DFT results

orthorhombic La2Zn5Ga3 [Ibam] was studied in r²SCAN, where its interband ε_2 at 3 eV equals 16 and its interband ε_2 at 5 eV equals 8.1. Within r²SCAN, monoclinic Ca5Au2 [C2/c] is found to have an interband ε_2 at 3 eV of 2.3 and an interband ε_2 at 5 eV of 3.8. rhombohedral Li3Tl2 [R-3m] was studied in r²SCAN, where its interband ε_2 at 3 eV equals 15 and its interband ε_2 at 5 eV equals 2.8. Within r²SCAN, tetragonal Sr2Ag4SnGe3 [P-4m2] is found to have an interband ε_2 at 3 eV of 10 and an interband ε_2 at 5 eV of 5.5. Within r²SCAN, monoclinic Ca2RuSn2 [C2/m] is found to have an interband ε_2 at 3 eV of 9.0 and an interband ε_2 at 5 eV of 6.1. Within r²SCAN, tetragonal LaRuPN [P4/nmm] is found to have an interband ε_2 at 0.5 eV of 1.0, an interband ε_2 at 0.75 eV of 1.1, an interband ε_2 at 1 eV of 1.3, an interband ε_2 at 1.25 eV of 2.8, an interband ε_2 at 1.5 eV of 4.3 and an interband ε_2 at 2 eV of 6.8. tetragonal ZrTa4Nb5 [P4/mmm] was studied in r²SCAN, where its interband ε_2 at 0.5 eV equals 99, its interband ε_2 at 0.75 eV equals 35, its interband ε_2 at 1 eV equals 19, its interband ε_2 at 1.25 eV equals 15, its interband ε_2 at 1.5 eV equals 12 and its interband ε_2 at 2 eV equals 11. Sc2ZrSe [Cmcm] was studied in r²SCAN, where its interband ε_2 at 0.5 eV equals 25, its interband ε_2 at 0.75 eV equals 23, its interband ε_2 at 1 eV equals 24, its interband ε_2 at 1.25 eV equals 21, its interband ε_2 at 1.5 eV equals 19 and its interband ε_2 at 2 eV equals 17. Rh2InGa2 [P4/mbm] was studied in r²SCAN, where its interband ε_2 at 0.5 eV equals 58, its interband ε_2 at 0.75 eV equals 25, its interband ε_2 at 1 eV equals 19, its interband ε_2 at 1.25 eV equals 20, its interband ε_2 at 1.5 eV equals 18 and its interband ε_2 at 2 eV equals 17. Within r2SCAN+rVV10, Y4CI5 [C2/m] is found to have an interband ε_2 at 0.5 eV of 2.1, an interband ε_2 at 0.75 eV of 1.8, an interband ε_2 at 1 eV of 1.4, an interband ε_2 at 1.25 eV of 9.0, an interband ε_2 at 1.5 eV of 4.6 and an interband ε_2 at 2 eV of 4.9. tetragonal Ti5FeZn4 [P4/mmm] was studied in r²SCAN, where its interband ε_2 at 3 eV equals 15 and its interband ε_2 at 5 eV equals 6.5. Within r²SCAN, tetragonal Sc4AuZn3 [P4/mmm] is found to have an interband ε_2 at 0.5 eV of 39, an interband ε_2 at 0.75 eV of 25, an interband ε_2 at 1 eV of 15, an interband ε_2 at 1.25 eV of 16, an interband ε_2 at 1.5 eV of 18 and an interband ε_2 at 2 eV of 14. tetragonal Hf2VPt [P4/mmm] was studied in r²SCAN, where its interband ε_2 at 3 eV equals 15 and its interband ε_2 at 5 eV equals 10. Au5In2Sb2 [P-1] was studied in r²SCAN, where its interband ε_2 at 0.5 eV equals 115, its interband ε_2 at 0.75 eV equals 94, its interband ε_2 at 1 eV equals 65, its interband ε_2 at 1.25 eV equals 53, its interband ε_2 at 1.5 eV equals 37 and its interband ε_2 at 2 eV equals 18. tetragonal YTiCo [P4/nmm] was studied in r²SCAN, where its interband ε_2 at 0.5 eV equals 46, its interband ε_2 at 0.75 eV equals 19, its interband ε_2 at 1 eV equals 18, its interband ε_2 at 1.25 eV equals 24, its interband ε_2 at 1.5 eV equals 26 and its interband ε_2 at 2 eV equals 17. NiAuS2 [R-3m] was studied in r²SCAN, where its interband ε_2 at 3 eV equals 8.0 and its interband ε_2 at 5 eV equals 10. monoclinic Co2Ni2Pt [C2/m] was studied in r²SCAN, where its interband ε_2 at 3 eV equals 14 and its interband ε_2 at 5 eV equals 5.6. orthorhombic ScHfAg [Cmcm] was studied in r²SCAN, where its interband ε_2 at 0.5 eV equals 67, its interband ε_2 at 0.75 eV equals 43, its interband ε_2 at 1 eV equals 35, its interband ε_2 at 1.25 eV equals 27, its interband ε_2 at 1.5 eV equals 22 and its interband ε_2 at 2 eV equals 19. hexagonal BaAuGe [P63/mmc] was studied in r²SCAN, where its interband ε_2 at 0.5 eV equals 5.8, its interband ε_2 at 0.75 eV equals 7.4, its interband ε_2 at 1 eV equals 8.8, its interband ε_2 at 1.25 eV equals 17, its interband ε_2 at 1.5 eV equals 22 and its interband ε_2 at 2 eV equals 12. tetragonal Ag9Au2Sn [P4/mmm] was studied in r²SCAN, where its interband ε_2 at 0.5 eV equals 86, its interband ε_2 at 0.75 eV equals 44, its interband ε_2 at 1 eV equals 26, its interband ε_2 at 1.25 eV equals 13, its interband ε_2 at 1.5 eV equals 11 and its interband ε_2 at 2 eV equals 6.6. Within r²SCAN, tetragonal Cr5Rh [P4/mmm] is found to have an interband ε_2 at 3 eV of 22 and an interband ε_2 at 5 eV of 14. Ba3SrPt8 [R3m] was studied in r²SCAN, where its interband ε_2 at 3 eV equals 8.4 and its interband ε_2 at 5 eV equals 7.6. Within r²SCAN, La2Au3Zn6 [P-62m] is found to have an interband ε_2 at 0.5 eV of 115, an interband ε_2 at 0.75 eV of 77, an interband ε_2 at 1 eV of 58, an interband ε_2 at 1.25 eV of 38, an interband ε_2 at 1.5 eV of 28 and an interband ε_2 at 2 eV of 17. Within r²SCAN, monoclinic LaGaC [C2/m] is found to have an interband ε_2 at 3 eV of 7.6 and an interband ε_2 at 5 eV of 6.6. tetragonal SrIn4Ga3 [P4/mmm] was studied in r²SCAN, where its interband ε_2 at 3 eV equals 18 and its interband ε_2 at 5 eV equals 3.2. Within r2SCAN+rVV10, monoclinic Ba2SrSn2As4 [C2/m] is found to have an interband ε_2 at 0.5 eV of 2.7, an interband ε_2 at 0.75 eV of 5.2, an interband ε_2 at 1 eV of 6.4, an interband ε_2 at 1.25 eV of 6.9, an interband ε_2 at 1.5 eV of 8.9 and an interband ε_2 at 2 eV of 10. Ba2Au2In [P4/mbm] was studied in r²SCAN, where its interband ε_2 at 0.5 eV equals 77, its interband ε_2 at 0.75 eV equals 34, its interband ε_2 at 1 eV equals 24, its interband ε_2 at 1.25 eV equals 14, its interband ε_2 at 1.5 eV equals 13 and its interband ε_2 at 2 eV equals 9.6. Within r²SCAN, tetragonal TiCuIn2 [P4/mmm] is found to have an interband ε_2 at 3 eV of 15 and an interband ε_2 at 5 eV of 10. Within r²SCAN, tetragonal Fe2MnAl [P4mm] is found to have an interband ε_2 at 3 eV of 13 and an interband ε_2 at 5 eV of 6.8. Within r²SCAN, tetragonal Zn5Al4 [I4/mmm] is found to have an interband ε_2 at 3 eV of 9.8 and an interband ε_2 at 5 eV of 1.4. Within r2SCAN+rVV10, tetragonal YSbOSe2 [P4/nmm] is found to have an interband ε_2 at 0.5 eV of 27, an interband ε_2 at 0.75 eV of 27, an interband ε_2 at 1 eV of 39, an interband ε_2 at 1.25 eV of 50, an interband ε_2 at 1.5 eV of 16 and an interband ε_2 at 2 eV of 6.4. Within r²SCAN, tetragonal Mn2RuZnN [P4/mmm] is found to have an interband ε_2 at 3 eV of 14 and an interband ε_2 at 5 eV of 9.9.